First-principles data

With Stillinger-Weber (force field), we obtain for Zn$_7$S$_2$Te$_5$ (R3m) an elastic constant C44 of 24.76 GPa and a Poisson's ratio (Hill average) of 0.329.
With HSE06, we obtain for the (100) surface of beta-MoB (Cmcm) (7.8 Å film) a theoretical band gap of 0.00 eV. Measurements on bulk MoB (β, Cmcm) find a band gap of 0 eV (metallic, no gap).